Calculated properties

Compound  Case  Method  Remark  Thermodynamic transition level ε(+2/0) relative to the valence band maximum of amorphous Al2O3 [eV]
oxygen vacancy (V_O) close to the interface between amorphous Al2O3 and amorphous SiO2  interface 2, depth 1.4 Å into a-SiO2, CN(Al) = 1, CN(Si) = 1  TASK  one site in one model; not converged with the cell's size; the same calculation in HSE06 missed its lab check  2.95